DFT results

Formula	Symmetry	Method	Result	observed
Zr3Zn2Al	Cmmm	r2SCAN meta-GGA	volume per atom 18.7 Å³/atom	-
ZrRhP	#11	r2SCAN meta-GGA	density of states at the Fermi level 0.28 per eV per atom	-
CuPtSe4	P2/m	r2SCAN meta-GGA	interband contribution to ε_2 at 0.5 eV 37; interband contribution to ε_2 at 0.75 eV 12; interband contribution to ε_2 at 1 eV 18; interband contribution to ε_2 at 1.25 eV 21; interband contribution to ε_2 at 1.5 eV 19; interband contribution to ε_2 at 2 eV 17	-
RbTlCdBr4	#11	r2SCAN+rVV10	formation enthalpy -1.27 eV/atom	-
ScRuB2	Pnma	r2SCAN meta-GGA	perceptual lightness L* 77; a* (CIELAB colour) 0.00; colour coordinate b* 5; CIELAB chroma C* 5	-
Ba3Cu2Zn4	#187	r2SCAN meta-GGA	formation enthalpy -0.13 eV/atom	-
Y2Cu3Zn	Cm	r2SCAN meta-GGA	plasma energy 3.97 eV; v_F,rms 4.13 ×10⁵ m/s; product of resistivity and mean free path 14.4 ×10⁻¹⁶ Ω m²; lowest Drude plasma frequency 3.18 eV; maximum Drude plasma frequency 4.82 eV; ρλ along the most favorable axis 11.5 ×10⁻¹⁶ Ω m²	-
Sc5TaCo6	#71	r2SCAN meta-GGA	DOS(E_F) (with SOC) 0.31 per eV per atom; SOC-corrected cohesive energy 4.92 eV/atom	-
Cs2AmBr5	#62	r2SCAN+rVV10	absolute value of the spin moment μ_S at the Am site (SOC included) 5.62 μB; total spin moment M_spin with spin–orbit coupling (SOC) 5.85 μB per formula unit	-
MnCr2O4	#62	r2SCAN+U	magnetic moment 0.00 μB per atom	MnCr2O4 (spinel, Fd-3m): saturation moment per atom = 0.171 μB (net moment below Curie temperature, conical spiral structure)
PtAu8Zn2	C2/m	r2SCAN meta-GGA	interband contribution to ε_2 at 3 eV 8.7; interband contribution to ε_2 at 5 eV 5.3	-
MnAsTe4	#10	r2SCAN+rVV10	local magnetic moment on Mn 3.46 μB	-
Fr2KAgF6	Fm-3m	r2SCAN meta-GGA	formation enthalpy -2.34 eV/atom	-
Ba2HgAsP	#36	r2SCAN+rVV10	electron effective mass m_n* (density of states) 0.18 m_0; N_c at room temperature 2e+18 per cm³; CB1–CB2 separation 0.76 eV; m_h* 0.42 m_0; valence band DOS mass 0.51 m_0; valence band effective density of states N_v at room temperature 9e+18 per cm³	-
CsHgAuSe2	#67	r2SCAN+rVV10	number of electrons in occupied 5p states per Cs atom 6.0; occupied Cs 5p band centre relative to the VBM -8.64 eV; number of electrons in occupied 5d states per Hg atom 10; occupied Hg 5d band centre relative to the VBM -6.63 eV; number of electrons in occupied 5d states per Au atom 9.6; occupied Au 5d band centre relative to the VBM -3.09 eV	-
In2Sn3Br8	#12	r2SCAN+rVV10	number of electrons in occupied 5s states per In atom 1.9; occupied In 5s band centre relative to the VBM -2.76 eV; number of electrons in occupied 5p states per In atom 0.9; number of electrons in occupied 5s states per Sn atom 1.9; occupied Sn 5s band centre relative to the VBM -5.58 eV; number of electrons in occupied 5p states per Sn atom 1.5	-
Ti4CoGa3	#123	r2SCAN meta-GGA	elastic shear modulus 66.1 GPa; Young's modulus 170 GPa; transverse contraction ratio 0.28; ρ_calc 6.39 g cm⁻³; bulk modulus under hydrostatic loading 130 GPa; Ranganathan–Ostoja-Starzewski anisotropy index 0.60	-
FrK3I4	P2/c	r2SCAN+rVV10	principal component of the electric field gradient at the francium site 4.24 ×10²¹ V/m²; EFG asymmetry parameter η at the Fr site 0.42	-
V12Ge3As	Pmmm	r2SCAN meta-GGA	formation enthalpy -0.42 eV/atom	-
BaAg2CrSe4	I222	r2SCAN+rVV10	formation enthalpy -0.82 eV/atom	-
Na3LaBi2S6	#12	r2SCAN meta-GGA	electron effective mass 0.83 m_0	-
SrCa2Ga6	#191	r2SCAN meta-GGA	average QTAIM charge of Sr 1.37 e; average QTAIM charge of Ca 1.42 e; average QTAIM charge of Ga -0.70 e	-
Cs3Lu2Cl9	#167	r2SCAN+rVV10	elastic shear modulus 9.8 GPa; Young's modulus 24.8 GPa; transverse contraction ratio 0.27; ρ_calc 4.16 g cm⁻³; bulk modulus under hydrostatic loading 18.1 GPa; Ranganathan–Ostoja-Starzewski anisotropy index 0.18	-
CaCu5Ga2	#71	r2SCAN meta-GGA	principal component of the electric field gradient at the calcium site -1.83 ×10²¹ V/m²; EFG asymmetry parameter η at the Ca site 0.28; magnitude of e²qQ/h at the Ca site 1.80 MHz; highest nuclear quadrupole resonance frequency of calcium 0.383 MHz; principal component of the electric field gradient at the gallium site -5.64 ×10²¹ V/m²; EFG asymmetry parameter η at the Ga site 0.80	-
KPuO2	#166	r2SCAN+U	average Bader volume of K 19.3 Å^3; average Bader volume of Pu 18.9 Å^3; average Bader volume of O 15.8 Å^3	-
NbWB	#63	r2SCAN meta-GGA	principal component of the electric field gradient at the boron site 0.32 ×10²¹ V/m²; EFG asymmetry parameter η at the B site 0.73; magnitude of e²qQ/h at the B site 0.312 MHz; highest nuclear quadrupole resonance frequency of boron 0.169 MHz	-
Ca2ZnF6	#14	r2SCAN shifted to the HSE06 gap	lowest photon energy with direct absorption coefficient α_dir ≥ 1 μm⁻¹ 9.12 eV; theoretical onset–gap separation (E_onset − E_gap) 1.16 eV; lowest photon energy with direct absorption coefficient α_dir ≥ 10 μm⁻¹ 9.57 eV; optical absorption coefficient for vertical transitions at a wavelength of 589 nm 0.00 per μm; ideal PCE at 0.5 μm absorber thickness (direct transitions only) 0.0 %	-
WRh5Zn4	#123	r2SCAN meta-GGA	absorption cross section per unit volume of a small sphere in water from 400 to 700 nm 16 μm²/μm³; absorption cross section per unit volume of a small sphere in water from 700 to 1350 nm 5.5 μm²/μm³	-
Pb3Bi2Se2S4	#166	HSE06 hybrid DFT	theoretical minimum direct energy gap 0.87 eV; theoretical E_g^SOC 0.29 eV; theoretical SOC-corrected minimum direct gap 0.29 eV	-
Cu2HgSnSe3S	#8	r2SCAN meta-GGA	bulk modulus B_0 62 GPa	-
Ba4AgBi	#15	r2SCAN meta-GGA	formation enthalpy -0.52 eV/atom	-
Sr4Ca5	I4/mmm	r2SCAN meta-GGA	volume per atom 48.9 Å³/atom	-